(100)-oriented CuZn3Ga surface (Cmcm, #63), film thickness 8.6 Å / r2SCAN meta-GGA / nearest-neighbor distance averaged over all atoms 2.546 Å / slab thickness between the outermost nuclei 6.805 Å / shortest nearest-neighbor distance 2.490 Å
(11-20)-oriented InSiO3 surface (P-31m, #162), film thickness 7.1 Å / HSE06 hybrid DFT / nearest-neighbor distance averaged over all atoms 1.780 Å / slab thickness between the outermost nuclei 6.591 Å / shortest nearest-neighbor distance 1.621 Å
(100)-oriented PrSF surface (P4/nmm, #129), film thickness 3.9 Å / GGA-PBEsol / nearest-neighbor distance averaged over all atoms 2.505 Å / slab thickness between the outermost nuclei 2.918 Å / shortest nearest-neighbor distance 2.413 Å
Hf2Fe3Sn (P63/mmc), (10-10) surface, 4.4 Å film / GGA-PBEsol / nearest-neighbor distance averaged over all atoms 2.409 Å / slab thickness between the outermost nuclei 3.248 Å / shortest nearest-neighbor distance 2.145 Å
(100)-oriented Hf2WGa2 surface (P4/mbm, #127), film thickness 13.8 Å / r2SCAN meta-GGA / nearest-neighbor distance averaged over all atoms 2.623 Å / slab thickness between the outermost nuclei 12.62 Å / shortest nearest-neighbor distance 2.471 Å
(010)-oriented HfNiP surface (Pnma, #62), film thickness 3.7 Å / r2SCAN meta-GGA / nearest-neighbor distance averaged over all atoms 2.348 Å / slab thickness between the outermost nuclei 2.150 Å / shortest nearest-neighbor distance 2.239 Å
(100)-oriented SrCuCrAs2 surface (I-4m2, #119), film thickness 4.0 Å / r2SCAN meta-GGA / nearest-neighbor distance averaged over all atoms 2.505 Å / slab thickness between the outermost nuclei 4.974 Å / shortest nearest-neighbor distance 2.313 Å
(010)-oriented Mn5FeCo6 surface (Cmmm, #65), film thickness 11.9 Å / r2SCAN meta-GGA / nearest-neighbor distance averaged over all atoms 2.448 Å / slab thickness between the outermost nuclei 10.13 Å / shortest nearest-neighbor distance 2.429 Å
(001)-oriented ZrNiGe surface (Pnma, #62), film thickness 10.9 Å / r2SCAN meta-GGA / nearest-neighbor distance averaged over all atoms 2.502 Å / slab thickness between the outermost nuclei 9.761 Å / shortest nearest-neighbor distance 2.336 Å
(110)-oriented GdPdBi surface (F-43m, #216), film thickness 4.7 Å / GGA-PBEsol / nearest-neighbor distance averaged over all atoms 2.698 Å / slab thickness between the outermost nuclei 2.614 Å / shortest nearest-neighbor distance 2.620 Å
(010)-oriented Ni3Si4 surface (C2/m, #12), film thickness 9.0 Å / r2SCAN meta-GGA / nearest-neighbor distance averaged over all atoms 2.281 Å / slab thickness between the outermost nuclei 7.240 Å / shortest nearest-neighbor distance 2.244 Å
(100)-oriented YPd2Au8 surface (C2/m, #12), film thickness 21.6 Å / r2SCAN meta-GGA / nearest-neighbor distance averaged over all atoms 2.815 Å / slab thickness between the outermost nuclei 20.47 Å / shortest nearest-neighbor distance 2.644 Å
(001)-oriented SrAuSn2 surface (Cmcm, #63), film thickness 7.0 Å / r2SCAN meta-GGA / nearest-neighbor distance averaged over all atoms 2.916 Å / slab thickness between the outermost nuclei 5.230 Å / shortest nearest-neighbor distance 2.697 Å
(11-20)-oriented NaScS2 surface (R-3m, #166), film thickness 5.6 Å / HSE06 hybrid DFT / nearest-neighbor distance averaged over all atoms 2.552 Å / slab thickness between the outermost nuclei 3.958 Å / shortest nearest-neighbor distance 2.416 Å
GdCu, (110) surface slab, thickness ≈ 12 Å, In substituted for the outermost Cu / GGA-PBEsol / nearest-neighbor distance averaged over all atoms 2.941 Å / out-of-plane distance between the outermost atoms 10.42 Å / distance from a substituent to the closest unsubstituted atom of the slab 2.994 Å
(100)-oriented Y3IrO surface (Cmcm, #63), film thickness 3.7 Å / r2SCAN meta-GGA / nearest-neighbor distance averaged over all atoms 2.384 Å / slab thickness between the outermost nuclei 2.761 Å / shortest nearest-neighbor distance 2.238 Å
(110)-oriented CuAl5 surface (Pmmm, #47), film thickness 9.0 Å / r2SCAN meta-GGA / nearest-neighbor distance averaged over all atoms 2.686 Å / slab thickness between the outermost nuclei 6.766 Å / shortest nearest-neighbor distance 2.596 Å
(11-20)-oriented Hf3N surface (P6322, #182), film thickness 5.5 Å / r2SCAN meta-GGA / nearest-neighbor distance averaged over all atoms 2.173 Å / slab thickness between the outermost nuclei 4.262 Å / shortest nearest-neighbor distance 2.078 Å
Hf4Rh3Zn (I4/mmm), (100) surface, 11.6 Å film / r2SCAN meta-GGA / nearest-neighbor distance averaged over all atoms 2.694 Å / shortest nearest-neighbor distance 2.569 Å
(11-20)-oriented SrHgSn surface (P63mc, #186), film thickness 7.4 Å / GGA-PBEsol / nearest-neighbor distance averaged over all atoms 3.061 Å / slab thickness between the outermost nuclei 5.397 Å / shortest nearest-neighbor distance 2.907 Å
(100)-oriented MgAuZn2 surface (I4/mmm, #139), film thickness 10.1 Å / r2SCAN meta-GGA / nearest-neighbor distance averaged over all atoms 2.724 Å / slab thickness between the outermost nuclei 8.443 Å / shortest nearest-neighbor distance 2.676 Å
MnSnSe4 (P2/m), sheet, 1 layer / r²SCAN+rVV10 / nearest-neighbor distance averaged over all atoms 2.545 Å / out-of-plane distance between the outermost atoms 3.042 Å / cell length a 3.696 Å / b 6.408 Å
LaNi2SnP, (100) surface slab, ~11 Å thick, indexed on the ordered crystal's axes, outermost La replaced by Y / GGA-PBEsol / nearest-neighbor distance averaged over all atoms 2.468 Å / out-of-plane distance between the outermost atoms 8.941 Å / distance from a substituent to the closest unsubstituted atom of the slab 2.800 Å
HgVO3 (P-1, #2), 2D sheet, 1 layer thick / r²SCAN+D3(BJ) / nearest-neighbor distance averaged over all atoms 1.772 Å / out-of-plane distance between the outermost atoms 4.833 Å / cell length a 3.613 Å / b 9.041 Å